{"compound": "Ni3InGe2", "space_group": "P6/mmm", "method": "r2SCAN", "L*": 80, "CIELAB red-green coordinate a*": -1, "b* value": 21, "CIELAB chroma": 21}
{"compound": "LiBaCuAs2", "space_group": "I-4m2", "method": "r2SCAN", "L*": 70, "CIELAB red-green coordinate a*": 1, "b* value": 0.00, "CIELAB chroma": 1}
{"compound": "La3NiIn11", "space_group": "P4/mmm", "method": "r2SCAN", "L*": 87, "CIELAB red-green coordinate a*": -1, "b* value": 4, "CIELAB chroma": 4}
{"compound": "Ac4AgO7", "space_group": "C2/m", "method": "r2SCAN", "L*": 44, "CIELAB red-green coordinate a*": -5, "b* value": 2, "CIELAB chroma": 6}
{"compound": "Fe4Ni3", "space_group": "I4/mmm", "method": "r2SCAN", "L*": 82, "CIELAB red-green coordinate a*": -1, "b* value": 4, "CIELAB chroma": 4}
{"compound": "LaRh2Al3", "space_group": "P6/mmm", "method": "r2SCAN", "L*": 73, "CIELAB red-green coordinate a*": 1, "b* value": 0.00, "CIELAB chroma": 1}
{"compound": "Ba6Au5Sn", "space_group": "Immm", "method": "r2SCAN", "L*": 70, "CIELAB red-green coordinate a*": 4, "b* value": 13, "CIELAB chroma": 14}
{"compound": "YScAu6", "space_group": "Pmm2", "method": "r2SCAN", "L*": 78, "CIELAB red-green coordinate a*": 2, "b* value": 10, "CIELAB chroma": 11}
{"compound": "BaPt2In2", "space_group": "P4/nmm", "method": "r2SCAN", "L*": 81, "CIELAB red-green coordinate a*": 1, "b* value": 14, "CIELAB chroma": 14}
{"compound": "MgMnAu2", "space_group": "P4/mmm", "method": "r2SCAN", "L*": 84, "CIELAB red-green coordinate a*": -3, "b* value": 1, "CIELAB chroma": 3}
{"compound": "ZnInGa", "space_group": "F-43m", "method": "r2SCAN", "L*": 94, "CIELAB red-green coordinate a*": -1, "b* value": 2, "CIELAB chroma": 2}
{"compound": "ZrNbTc2", "space_group": "P4/mmm", "method": "r2SCAN", "L*": 80, "CIELAB red-green coordinate a*": -3, "b* value": -2, "CIELAB chroma": 3}
{"compound": "Ba2Ga", "space_group": "I4/mmm", "method": "r2SCAN+rVV10", "L*": 79, "CIELAB red-green coordinate a*": -4, "b* value": 7, "CIELAB chroma": 8}
{"compound": "Sc3Pd4In2", "space_group": "P-3m1", "method": "r2SCAN", "L*": 70, "CIELAB red-green coordinate a*": 8, "b* value": 4, "CIELAB chroma": 9}
{"compound": "CaLaPd2Al4", "space_group": "Amm2", "method": "r2SCAN", "L*": 78, "CIELAB red-green coordinate a*": 0.00, "b* value": -2, "CIELAB chroma": 2}
{"compound": "Mg5CuZn4", "space_group": "P4/mmm", "method": "r2SCAN", "L*": 93, "CIELAB red-green coordinate a*": 5, "b* value": 2, "CIELAB chroma": 5}